Simulation summary

Ti₃Hf in P6₃/mmc by PET-MAD-S 1.6 (machine-learned potential) => ΔHf 0.03 eV per atom
Pb2CdS3 in Immm by HSE06 (remark: doubtful: it includes the strain energy of another functional's geometry) => ΔHf -0.58 eV per atom
HgGa₄P₄S in R3m by r2SCAN => ΔHf -0.47 eV per atom
InGa₂ in R-3m by LDA => ΔHf 0.10 eV per atom
CuIn₄AlS₈ in P-42m by r2SCAN => ΔHf -0.82 eV per atom
Ag₂HfP₂ in P-3m1 by HSE06 => ΔHf -0.46 eV per atom
Ag₄O₃ in I4₁/amd by r²SCAN+D3(BJ)-ATM => ΔHf -0.12 eV per atom
Ta2Al in P63/mmc by SCAN+rVV10 => ΔHf -0.13 eV per atom; vs measured: Ta2Al (P42/mnm): formation enthalpy = -34.2 kJ/mol (298 K, Knudsen effusion mass spectrometry)
MgCuP in P4/nmm by WC (remark: doubtful: it includes the strain energy of another functional's geometry) => ΔHf -0.46 eV per atom
VWO₂ in R-3m by r2SCAN => ΔHf -1.59 eV per atom
InAl₃P₃As in Pmm2 by PBEsol => ΔHf -0.44 eV per atom
Ni₈LiCu₃ in P-3m1 by HSE06 => ΔHf -0.03 eV per atom
GeNb₂GaSb₂ in P-4m2 by r2SCAN => ΔHf -0.38 eV per atom
FeC₂N₂S₂ in P-1 by rVV10 => ΔHf 0.06 eV per atom
Sc₃Ag₂Zn₃ in P-62m by HSE06 => ΔHf -0.21 eV per atom
Ta₃Rh₅ in Cmmm by PBEsol => ΔHf -0.53 eV per atom
V₂MoIr in Fm-3m by r²SCAN+SOC => ΔHf -0.41 eV per atom
TiMo2Sb in Ama2 by r2SCAN => ΔHf -0.26 eV per atom
Lu4N2O3 in C2/m by PBEsol => ΔHf -2.62 eV per atom
Ni₂Cu₂Sn in I4mm by PBEsol => ΔHf 0.05 eV per atom
Au₂Al in Cmc2₁ by r²SCAN-L (remark: doubtful: it includes the strain energy of another functional's geometry) => ΔHf -0.25 eV per atom; vs measured: Au2Al (phase not stated): formation enthalpy = -0.361 eV/atom (298 K)
Au₂InAg₂Sb in P-4m2 by HSE06 => ΔHf -0.06 eV per atom
Cu₆SnWSe₈ in F-43m by r²SCAN+SOC => ΔHf -0.37 eV per atom
NiRu₂Al₃ in P-3m1 by r2SCAN => ΔHf -0.78 eV per atom